Simulation summary

- Cs2ScAlTe4 (C2, no. 5): r²SCAN cell volume per atom 43.8 Å³ per atom
- SrHg2In2 (I4/mmm, no. 139), fixed SrHg2Al2 cell: r²SCAN density of states within about 0.2 eV of the Fermi energy 0.314 states/eV per atom
- LiLaS2 (R3m, no. 160): WC hole effective mass (harmonic mean over directions) 0.849 mₑ
- Ti2SSeTe2 (C2), on the lattice of Sn2SSeTe2: GGA-PBEsol mean nearest-neighbour (NN) spacing 2.408 Å, average distance from the Ti site to its 4 nearest neighbors 2.501 Å
- K2Li2HfSe4 (C2/m, no. 12): HSE (remark: without LO-TO splitting) highest Γ-point phonon frequency 426 cm⁻¹
- Ge2AlGa3O8 (P1, no. 1): r²SCAN formation enthalpy -1.97 eV atom⁻¹
- Zn5S3Te2 (C2, no. 5), +3% uniaxial strain parallel to [010]: HSE (remark: without LO-TO splitting) highest Γ-point phonon frequency 302 cm⁻¹
- WV2SiC4 (P3m1, no. 156): r²SCAN density ρ 6.579 g cm⁻³, mean nearest-neighbour (NN) spacing 1.917 Å, unit cell dimension a 3.139 Å, c-axis length 10.70 Å, average distance from the W site to its 4 nearest neighbors 2.051 Å
- CuTiP2 (P4/nmm, no. 129): MACE-MPA-0 (machine-learned potential) B0 136 GPa
- Sr2AgSn3 (Cm, no. 8): r²SCAN cell volume per atom 29.0 Å³ per atom
- MoVS4 (P-6m2): r²SCAN+rVV10 magnetization M 0.16 Bohr magnetons per atom
- Ta3Nb4 (I4/mmm, no. 139), -0.8% (001) biaxial strain: PET-OMAD-S (machine-learned potential) strain energy Es 0.817 meV/atom, ⟨σ∥⟩ (tension positive) -1.005 GPa